Computed values

| formula | symmetry | system | functional | remark | result |
|---|---|---|---|---|---|
| zinc-blende ZnSe | F-43m | B on Se's site, charge -1, 2 unpaired electrons, no free-carrier scattering, 1e20 defects/cm³ | r2SCAN + T-matrix and Boltzmann transport | this method missed its lab check on dopants that give free carriers; the defect's scattering is probably a little low; leaves out scattering by the defect's spin or reorientation | average rate of phonon scattering by defects at 0.5 THz 0.050 ns⁻¹; average rate of phonon scattering by defects at 1 THz 0.89 ns⁻¹; average rate of phonon scattering by defects at 1.5 THz 7.6 ns⁻¹; average rate of phonon scattering by defects at 2 THz 41 ns⁻¹; average rate of phonon scattering by defects at 3 THz 60 ns⁻¹ |
| InP | - | potassium-on-indium substitution, 1×10²⁰ cm⁻³ defects in the -2 charge state, K displaced from the lattice site on relaxation, without phonon–carrier scattering | r2SCAN + T-matrix and Boltzmann transport | this method missed its lab check on dopants that give free carriers; the defect's scattering is probably a little low | average rate of phonon scattering by defects at 0.5 THz 0.31 ns⁻¹; average rate of phonon scattering by defects at 1 THz 11 ns⁻¹; average rate of phonon scattering by defects at 1.5 THz 130 ns⁻¹; average rate of phonon scattering by defects at 2 THz 77 ns⁻¹; average rate of phonon scattering by defects at 3 THz 64 ns⁻¹ |
| monoclinic Ga₂O₃ | - | chromium-on-gallium substitution, octahedral Ga site, charge state +1, 2 unpaired electrons, no free-carrier scattering, 1×10²⁰ cm⁻³ | r2SCAN + T-matrix and Boltzmann transport | this method missed its lab check on dopants that give free carriers; the defect's scattering is probably a little low; leaves out scattering by the defect's spin or reorientation; the change in the bonds probably reaches beyond the atoms calculated; the longest shear waves are probably too slow | average rate of phonon scattering by defects at 1 THz 0.38 ns⁻¹ |
| 4H-SiC | - | titanium interstitial, 4H polytype, charge +2, 2 unpaired electrons, no free-carrier scattering, 1e20 defects/cm³ | r2SCAN + T-matrix and Boltzmann transport | this method missed its lab check on dopants that give free carriers; the defect's scattering is probably a little low; leaves out scattering by the defect's spin or reorientation | average rate of phonon scattering by defects at 2 THz 0.30 ns⁻¹; average rate of phonon scattering by defects at 3 THz 1.7 ns⁻¹; average rate of phonon scattering by defects at 4 THz 6.4 ns⁻¹; average rate of phonon scattering by defects at 6 THz 130 ns⁻¹; average rate of phonon scattering by defects at 8 THz 140 ns⁻¹; average rate of phonon scattering by defects at 12 THz 160 ns⁻¹ |
| GaAs | - | fluorine interstitial, q = +1, defect density 1×10²⁰ cm⁻³, without phonon-carrier scattering | r2SCAN + T-matrix and Boltzmann transport | this method missed its lab check on dopants that give free carriers; the defect's scattering is probably a little low; rough, as an atom is too loosely held to be harmonic; its structure depends on the supercell's size | average rate of phonon scattering by defects at 0.5 THz 0.15 ns⁻¹; average rate of phonon scattering by defects at 1 THz 1.4 ns⁻¹; average rate of phonon scattering by defects at 1.5 THz 43 ns⁻¹; average rate of phonon scattering by defects at 2 THz 43 ns⁻¹; average rate of phonon scattering by defects at 3 THz 50 ns⁻¹; average rate of phonon scattering by defects at 4 THz 46 ns⁻¹ |
| C | Fd-3m, No. 227 | sodium interstitial, q = -1, defect density 1×10²⁰ cm⁻³, without phonon-carrier scattering | PBEsol (partly with r2SCAN force constants) + T-matrix and Boltzmann transport | the same calculation in r2SCAN missed its lab check on dopants that give free carriers; from a small supercell, whose images affect the defect strongly | average rate of phonon scattering by defects at 4 THz 2.5 ns⁻¹; average rate of phonon scattering by defects at 6 THz 29 ns⁻¹; average rate of phonon scattering by defects at 8 THz 360 ns⁻¹; average rate of phonon scattering by defects at 12 THz 200 ns⁻¹; average rate of phonon scattering by defects at 16 THz 200 ns⁻¹; average rate of phonon scattering by defects at 24 THz 210 ns⁻¹ |
| GaN | - | aluminum interstitial, q = +1, defect density 1×10²⁰ cm⁻³, without phonon-carrier scattering | HSE06 (partly with r2SCAN force constants) + T-matrix and Boltzmann transport | the same calculation in r2SCAN missed its lab check on dopants that give free carriers; the defect's scattering is probably a little low; rough, as an atom is too loosely held to be harmonic | average rate of phonon scattering by defects at 1 THz 0.36 ns⁻¹; average rate of phonon scattering by defects at 1.5 THz 11 ns⁻¹; average rate of phonon scattering by defects at 2 THz 140 ns⁻¹; average rate of phonon scattering by defects at 3 THz 16 ns⁻¹; average rate of phonon scattering by defects at 4 THz 76 ns⁻¹; average rate of phonon scattering by defects at 6 THz 100 ns⁻¹ |
| wurtzite ZnO | P63mc | B on O's site, charge +3, B relaxed off the site, like an interstitial beside a vacancy, no free-carrier scattering, 1e20 defects/cm³ | HSE06 (partly with r2SCAN force constants) + T-matrix and Boltzmann transport | the same calculation in r2SCAN missed its lab check on dopants that give free carriers; the defect's scattering is probably a little low; from a small supercell, whose images affect the defect strongly; the force constants are rough | average rate of phonon scattering by defects at 1.5 THz 120 ns⁻¹; average rate of phonon scattering by defects at 2 THz 170 ns⁻¹; average rate of phonon scattering by defects at 3 THz 160 ns⁻¹; average rate of phonon scattering by defects at 4 THz 180 ns⁻¹ |
| sapphire (Al₂O₃) | - | hafnium-on-aluminum substitution, q = -1, defect density 1×10²⁰ cm⁻³, without phonon-carrier scattering | PBEsol (partly with r2SCAN force constants) + T-matrix and Boltzmann transport | the same calculation in r2SCAN missed its lab check on dopants that give free carriers; the defect's scattering is probably a little low | average rate of phonon scattering by defects at 2 THz 9.3 ns⁻¹; average rate of phonon scattering by defects at 3 THz 320 ns⁻¹; average rate of phonon scattering by defects at 4 THz 340 ns⁻¹; average rate of phonon scattering by defects at 6 THz 190 ns⁻¹; average rate of phonon scattering by defects at 8 THz 210 ns⁻¹; average rate of phonon scattering by defects at 12 THz 200 ns⁻¹ |
| AlAs | - | tantalum-on-aluminum substitution, q = +2, defect density 1×10²⁰ cm⁻³, without phonon-carrier scattering | PBEsol (partly with r2SCAN force constants) + T-matrix and Boltzmann transport | the same calculation in r2SCAN missed its lab check on dopants that give free carriers; the defect's scattering is probably a little low; from a small supercell, whose images affect the defect strongly | average rate of phonon scattering by defects at 0.5 THz 0.15 ns⁻¹; average rate of phonon scattering by defects at 1 THz 3.8 ns⁻¹; average rate of phonon scattering by defects at 1.5 THz 75 ns⁻¹; average rate of phonon scattering by defects at 2 THz 150 ns⁻¹; average rate of phonon scattering by defects at 3 THz 82 ns⁻¹; average rate of phonon scattering by defects at 4 THz 73 ns⁻¹ |